compound; case; theory; remark; result
a-Si3N4 surface bearing 4.3 NH2 groups and 4.3 NH groups per nm²; "reaction C5H9O2* + H* → tBuCOOH at a full inhibitor layer of pivalic acid (bound by tBuCOOH + NH2* → C5H9O2* + NH3; 3.4 per nm²), in-plane cell area 1.16 nm²"; transition-state theory on ωB97M-V//r²SCAN+rVV10; "r2SCAN+rVV10 missed its lab check on layers' densities and losses; a higher saddle may lie on the way; its edge-sharing tetrahedra may be unusually reactive; one patch of a glass that a learned potential made; the slab has a lower form"; "Arrhenius activation energy for the forward reaction (250 °C) 3.14 eV; log10 of the first-order rate constant of the forward reaction in s⁻¹ at 250 °C -16.7; common logarithm of the rate coefficient for the reverse process (per second) at 250 °C 0.1"
amorphous Al2O3 surface with an OH density of 7.2 nm⁻²; "reaction C4H11OSi* + H* → C4H12OSi at a full inhibitor layer of butylsilane (bound by SiH3(nBu) + H* → SiC4H11* + H2; 2.7 per nm²), in-plane cell area 1.11 nm²"; transition-state theory on rev-vdW-DF2//r²SCAN+rVV10; "r2SCAN+rVV10 missed its lab check on layers' densities and losses; one patch of a glass that a learned potential made; the reference surface relaxed to a lower form; the slab has a lower form"; "Arrhenius activation energy for the forward reaction (250 °C) 0.30 eV; log10 of the first-order rate constant of the forward reaction in s⁻¹ at 250 °C 10.1; common logarithm of the rate coefficient for the reverse process (per second) at 250 °C 12.5; EA (Arrhenius) for volatile product desorption at 250 °C 1.13 eV; log10 of the first-order rate constant for desorption of the gaseous product in s⁻¹ at 250 °C 7.9"
amorphous HfO2 surface with an OH density of 6.7 nm⁻²; "reaction C2H5O* + H* → EtOH at a full inhibitor layer of ethanol (bound by EtOH + OH* → C2H5O* + H2O; 5.9 per nm²), in-plane cell area 1.19 nm²"; transition-state theory on optB88-vdW//r²SCAN+rVV10; "r2SCAN+rVV10 missed its lab check on layers' densities and losses; one patch of a glass that a learned potential made"; "Arrhenius activation energy for the forward reaction (250 °C) 0.43 eV; log10 of the first-order rate constant of the forward reaction in s⁻¹ at 250 °C 9.6; common logarithm of the rate coefficient for the reverse process (per second) at 250 °C 10.3; EA (Arrhenius) for volatile product desorption at 250 °C 0.77 eV; log10 of the first-order rate constant for desorption of the gaseous product in s⁻¹ at 250 °C 9.8"